Simulation summary

With harmonic transition-state theory on rev-vdW-DF2, we obtain for the surface reaction O₃_ads → O₂_ads + O_ads on single-crystal Ir(211) (remark: this method missed its lab check on barriers; it probably has a faster way to split; no saddle, as the path falls straight to the products) a base-10 logarithm of the per-site reverse rate constant in s⁻¹ at 300 °C and unit coverages of -11.9 and a base-10 logarithm of the reactive sticking coefficient at 300 °C of 0.0.
Calculations on the decomposition of adsorbed SiCl₂N(C(CH₃)(NCH₃))(CH₃) to adsorbed N,N'-dimethylacetamidinate and adsorbed SiCl₂ over the Ru/Si-terminated (110) surface of RuSi in the CsCl structure (Me-amd: N,N'-dimethylacetamidinate) with harmonic transition-state theory on r²SCAN+rVV10//rev-vdW-DF2 (remark: the same calculation in rev-vdW-DF2 missed its lab check on barriers; a lower minimum than the products' lies just after the saddle) yield a base-10 logarithm of the per-site reverse rate constant in s⁻¹ at 300 °C and unit coverages of 8.7.
Calculations on AlBrI(ads) → AlI(ads) + Br(ads) on Al-terminated Al₃Ta(110) with harmonic transition-state theory on rev-vdW-DF2 (remark: this method missed its lab check on barriers; the surface itself rearranges) yield a base-10 logarithm of the per-site reverse rate constant in s⁻¹ at 300 °C and unit coverages of 12.4.
With harmonic transition-state theory on RPBE//rev-vdW-DF2, we obtain for the surface reaction SiHOH_ads → SiOH_ads + H_ads on single-crystal Ru(0001) (remark: no saddle was found on the path) a base-10 logarithm of the per-site reverse rate constant in s⁻¹ at 300 °C and unit coverages of 11.4.
Calculations on the reaction Al(CH3)2* + MoOF4* → Al(CH3)2F* + MoOF3* on Mo(110) with harmonic transition-state theory on optB88-vdW//rev-vdW-DF2 (remark: the same calculation in rev-vdW-DF2 missed its lab check on barriers; a pose with a barely broken bond is lower; only an estimate, as no saddle converged) yield a base-10 logarithm of the per-site reverse rate constant in s⁻¹ at 300 °C and unit coverages of 3.2.
With harmonic transition-state theory on optB88-vdW//rev-vdW-DF2, we obtain for HCOOH* + F* → HCOO* + HF* on W(110) (remark: the same calculation in rev-vdW-DF2 missed its lab check on barriers; a lower minimum than the products' lies just after the saddle) a base-10 logarithm of the per-site reverse rate constant in s⁻¹ at 300 °C and unit coverages of 13.1.
Calculations on the reaction Mo(NH)I3* → MoI3* + NH* on Mo/N-terminated β-Mo2N(001) with harmonic transition-state theory on RPBE//rev-vdW-DF2 (remark: only an estimate, as no saddle converged) yield a base-10 logarithm of the per-site reverse rate constant in s⁻¹ at 300 °C and unit coverages of 7.0.
Calculations on the reaction Ti(CH3)(Cp)* → Ti(CH3)* + (Cp)* on Si-terminated C54-TiSi2(111) with harmonic transition-state theory on optB88-vdW//rev-vdW-DF2 (remark: the same calculation in rev-vdW-DF2 missed its lab check on barriers; the surface itself rearranges) yield a base-10 logarithm of the per-site reverse rate constant in s⁻¹ at 300 °C and unit coverages of 5.7.
Calculations on the reaction Ti(CH3CH(CH2)CH3)Cl3* → TiCl3* + CH3CH(CH2)CH3* on Al-terminated γ-TiAl(110) with harmonic transition-state theory on r²SCAN+rVV10//rev-vdW-DF2 (remark: the same calculation in rev-vdW-DF2 missed its lab check on barriers; the energy of spin polarization is rev-vdW-DF2's; the slab's lower magnetic state isn't used) yield a base-10 logarithm of the per-site reverse rate constant in s⁻¹ at 300 °C and unit coverages of 10.5.
With harmonic transition-state theory on optB88-vdW//rev-vdW-DF2, we obtain for loss of one O atom from adsorbed CO₂ to the surface, forming CO* and O*, on Si-terminated WSi₂(112) in the tetragonal phase (remark: the same calculation in rev-vdW-DF2 missed its lab check on barriers; the surface itself rearranges) a base-10 logarithm of the per-site reverse rate constant in s⁻¹ at 300 °C and unit coverages of 6.3.
Calculations on the reaction Cu(hfac)(cod)* + H* → Cu(cod)* + Hhfac* on Al-terminated θ-CuAl2(001) (Hhfac: hexafluoroacetylacetone (enol), cod: 1,5-cyclooctadiene, hfac: hexafluoroacetylacetonate) with harmonic transition-state theory on optB88-vdW//rev-vdW-DF2 (remark: the same calculation in rev-vdW-DF2 missed its lab check on barriers; the barrier may be far too high, as the path may not begin at the reactant's lowest pose; only an estimate, as no saddle converged) yield a base-10 logarithm of the per-site reverse rate constant in s⁻¹ at 300 °C and unit coverages of 1.4.
With harmonic transition-state theory on r²SCAN+rVV10//rev-vdW-DF2, we obtain for SiClN(CH₃)₂* → SiN(CH₃)₂* + Cl* on Ni/Si-terminated NiSi(111) (remark: the same calculation in rev-vdW-DF2 missed its lab check on barriers) a base-10 logarithm of the per-site reverse rate constant in s⁻¹ at 300 °C and unit coverages of 3.1.
Calculations on the reaction SiCl2SiCl3* → SiCl3* + SiCl2* on Si-terminated tetragonal MoSi2(112) precovered with 3.2 CH per nm² (supercell area of 1.24 nm²) with harmonic transition-state theory on r²SCAN+rVV10//rev-vdW-DF2 (remark: the same calculation in rev-vdW-DF2 missed its lab check on clean surfaces' barriers; the surface itself rearranges; the barrier may be too high, as the path starts above the reactants' lowest state) yield a base-10 logarithm of the per-site reverse rate constant in s⁻¹ at 300 °C and unit coverages of -2.5.
With harmonic transition-state theory on r²SCAN+rVV10//rev-vdW-DF2, we obtain for CH₃N(C)CH₂CH₂N(CH)CH₃* → CH₃N(C)CH₂CH₂N(C)CH₃* + H* on Al/Co-terminated CoAl(110) (remark: the same calculation in rev-vdW-DF2 missed its lab check on barriers; no saddle was found on the path; the slab's lower magnetic state isn't used) a base-10 logarithm of the per-site reverse rate constant in s⁻¹ at 300 °C and unit coverages of 2.1.
Calculations on scission of surface-bound CNH₂ into surface-bound NH₂ and a carbon adatom on the Si termination of NbSi₂(101̄2) with harmonic transition-state theory on rev-vdW-DF2 (remark: this method missed its lab check on barriers) yield a base-10 logarithm of the per-site reverse rate constant in s⁻¹ at 300 °C and unit coverages of -2.9.
Calculations on the reaction Ti(N(CH3)2)2Cl2* + AlI3* → Ti(N(CH3)2)2Cl* + AlClI3* on Al-terminated Al3Ti(110) with harmonic transition-state theory on rev-vdW-DF2 (remark: this method missed its lab check on barriers; a bond is so stretched that an adsorbate may be little more than its pieces; the program warned about an electronic state; only an estimate, as no saddle converged; further bonds break past the saddle) yield a base-10 logarithm of the per-site reverse rate constant in s⁻¹ at 300 °C and unit coverages of 6.4.
With harmonic transition-state theory on r²SCAN+rVV10//rev-vdW-DF2, we obtain for the reaction RhO(EtCp)* → RhO* + (EtCp)* on Rh(211) (remark: the same calculation in rev-vdW-DF2 missed its lab check on barriers; the saddle has no imaginary mode on a rigid slab; the barrier may be far too high, as the path may not begin at the reactant's lowest pose; the slab's lower magnetic state isn't used) a base-10 logarithm of the per-site reverse rate constant in s⁻¹ at 300 °C and unit coverages of 9.9.
With harmonic transition-state theory on optB88-vdW//rev-vdW-DF2, we obtain for SiIN(C(CH₃)(NCH(CH₃)₂))(CH(CH₃)₂)* dissociation to SiI* + iPr-MeAMD* over the nickel-terminated (100) facet of δ-Ni₂Si (lattice constants b < a < c) (iPr-amd: N,N'-diisopropylacetamidinate) (remark: the same calculation in rev-vdW-DF2 missed its lab check on barriers; a bond is so stretched that an adsorbate may be little more than its pieces; the surface itself rearranges; the barrier may be too low, as DFT didn't follow the whole path) a base-10 logarithm of the per-site reverse rate constant in s⁻¹ at 300 °C and unit coverages of 5.4.
Calculations on SiIN(CH₃)₂(ads) → SiN(CH₃)₂(ads) + I(ads) on Si-terminated TaSi₂(101̄2) with harmonic transition-state theory on RPBE//rev-vdW-DF2 (remark: the surface itself rearranges) yield a base-10 logarithm of the per-site reverse rate constant in s⁻¹ at 300 °C and unit coverages of 6.4.